Sc$_4$Rh$_8$Zn$_2$AlGa (I4/mmm) by OFR2 -> computed band gap 0.0 eV